Task: estimate the hybrid DFT (HSE06) result for the (010) surface plane of Ru3GaAl2 (space group Cmmm, No. 65) (12.6 Å thin film).
Answer: DOS within ~0.2 eV of EF 0.646 states/eV per atom

Task: estimate the r2SCAN+D3(BJ) result for BaGa3 (space group P63/mmc, No. 194).
Answer: DOS within ~0.2 eV of EF 0.571 states/eV per atom

Q: What does DFT (r2SCAN) give for the (010) surface plane of Rh2CoCu2Al5 (space group Amm2, No. 38) (8.3 Å thin film)?
A: The DOS within ~0.2 eV of EF is 0.394 states/eV per atom, the electron spin polarization in an energy window around EF is 0.33 % and the largest local magnetic moment (spin contribution) is 0.948 μB.

Task: estimate the DFT (PBEsol) result for the (101) surface plane of Nb4CrSi3 (space group I4/mcm, No. 140) (6.6 Å thin film) (remark: doubtful).
Answer: DOS within ~0.2 eV of EF 0.771 states/eV per atom, electron spin polarization in an energy window around EF -3.16 % and largest local magnetic moment (spin contribution) 2.014 μB

Task: estimate the DFT (PBEsol) result for the (001) surface plane of WPd12 (space group Im-3, No. 204) (3.7 Å thin film).
Answer: DOS within ~0.2 eV of EF 1.331 states/eV per atom

Q: What does r2SCAN+SOC give for the (10-10) surface plane of V2GaC MAX phase (5.0 Å thin film)?
A: The DOS within ~0.2 eV of EF is 0.668 states/eV per atom.

Q: What does hybrid DFT (HSE06) give for the (10-10) surface plane of Mg3RuPd2Sn3 (space group P-62m, No. 189) (19.7 Å thin film) (remark: doubtful)?
A: The DOS within ~0.2 eV of EF is 0.376 states/eV per atom.

Q: What does DFT (PBEsol) give for the (010) surface plane of Ca2YAu3 (space group Cmmm, No. 65) (15.2 Å thin film)?
A: The DOS within ~0.2 eV of EF is 0.655 states/eV per atom.

Task: estimate the hybrid DFT (HSE06) result for the (101) surface of MoIr2 (space group I41/amd) (7.6 Å film).
Answer: DOS within ~0.2 eV of EF 0.667 states/eV per atom

Task: estimate the DFT (r2SCAN) result for the (110) surface plane of Ti5CrRh4 (space group P4/mmm, No. 123) (8.4 Å thin film) (remark: doubtful).
Answer: DOS within ~0.2 eV of EF 0.746 states/eV per atom, electron spin polarization in an energy window around EF -8.92 % and largest local magnetic moment (spin contribution) 3.359 μB

Task: estimate the DFT (r2SCAN) result for a (100) film of Sc2Ni6Si (about 8 Å thick (on the ordered crystal's own axes)).
Answer: DOS within ~0.2 eV of EF 0.636 states/eV per atom

Task: estimate the DFT (PBEsol) result for the (11-20) surface plane of Fe2Ni5 (space group R-3m, No. 166) (4.9 Å thin film).
Answer: DOS within ~0.2 eV of EF 1.496 states/eV per atom, electron spin polarization in an energy window around EF -72.73 % and largest local magnetic moment (spin contribution) 2.957 μB

Q: What does N12 give for the (0001) surface of Ca3WN3 (space group P63/m) (7.5 Å film)?
A: The DOS within ~0.2 eV of EF is 0.428 states/eV per atom.

Q: What does hybrid DFT (HSE06) give for CaAg2In (space group Fm-3m)?
A: The DOS within ~0.2 eV of EF is 0.364 states/eV per atom and the mean carrier speed at the Fermi energy is 9.274 10⁵ m/s.

Q: What does HSE12s give for the (11-20) surface of BaCu2Si (space group P63/mmc) (10.3 Å film) (remark: doubtful)?
A: The DOS within ~0.2 eV of EF is 0.217 states/eV per atom.

Q: What does rev-vdW-DF2 give for CaYPt4Sn2 (space group P-6m2, No. 187)?
A: The DOS within ~0.2 eV of EF is 0.516 states/eV per atom.

Q: What does hybrid DFT (HSE06) give for the (110) surface plane of HfIr8 (space group I4/mmm, No. 139) (11.6 Å thin film)?
A: The DOS within ~0.2 eV of EF is 0.950 states/eV per atom.

Task: estimate the DFT (r2SCAN) result for the (11-20) surface of W4Mo3 (space group R3m) (6.7 Å film).
Answer: DOS within ~0.2 eV of EF 0.823 states/eV per atom

Task: estimate the DFT (r2SCAN) result for Ti2Ni3 (space group Cmcm, No. 63).
Answer: DOS within ~0.2 eV of EF 0.660 states/eV per atom

Task: estimate the hybrid DFT (HSE06) result for the (001) surface plane of V3Cr2 (space group I4/mmm, No. 139) (7.3 Å thin film).
Answer: DOS within ~0.2 eV of EF 0.721 states/eV per atom

Task: estimate the DFT (PBEsol) result for the (10-10) surface plane of Y3CuAl5 (space group P-62m, No. 189) (18.1 Å thin film).
Answer: DOS within ~0.2 eV of EF 0.431 states/eV per atom

Q: What does DFT (LDA) give for the (11-20) surface plane of Ti2AlC (space group R3m, No. 160) (6.1 Å thin film)?
A: The DOS within ~0.2 eV of EF is 0.843 states/eV per atom.

Task: estimate the DFT (r2SCAN) result for the (110) surface plane of Y4TaN5 (space group I4, No. 79) (10.5 Å thin film).
Answer: DOS within ~0.2 eV of EF 0.387 states/eV per atom

Task: estimate the DFT (LDA) result for Zr4Al (space group I4/m).
Answer: DOS within ~0.2 eV of EF 1.266 states/eV per atom

Task: estimate the DFT (PBEsol) result for the (101) surface plane of rutile IrO2 (7.7 Å thin film).
Answer: DOS within ~0.2 eV of EF 0.581 states/eV per atom

Q: What does OFR2 give for the (001) surface plane of SrIr4Ga2Ge4 (space group I-42m, No. 121) (13.4 Å thin film)?
A: The DOS within ~0.2 eV of EF is 0.374 states/eV per atom.

Task: estimate the r2SCAN+D3(BJ) result for the (10-10) surface plane of Y2SiSe (space group R-3m, No. 166) (4.7 Å thin film).
Answer: DOS within ~0.2 eV of EF 0.575 states/eV per atom

Q: What does DFT (PBEsol) give for the (010) surface of Ti4Ni2P3 (space group Amm2) (16.1 Å film)?
A: The DOS within ~0.2 eV of EF is 0.624 states/eV per atom.

Task: estimate the rMS-RPBEl result for Sr2MgZn (space group P4/mmm).
Answer: DOS within ~0.2 eV of EF 0.782 states/eV per atom and mean carrier speed at the Fermi energy 4.342 10⁵ m/s

Task: estimate the DFT (PBEsol) result for the (010) surface plane of WMo2Ge6 (space group Immm, No. 71) (8.2 Å thin film).
Answer: DOS within ~0.2 eV of EF 0.680 states/eV per atom

Task: estimate the DFT (PBEsol) result for the (110) surface of Ta4Mn (space group I4/m) (10.2 Å film).
Answer: DOS within ~0.2 eV of EF 0.916 states/eV per atom

Task: estimate the vdW-DF-C09 result for the (10-10) surface plane of AuZn5 (space group P-62m, No. 189) (4.1 Å thin film).
Answer: DOS within ~0.2 eV of EF 0.374 states/eV per atom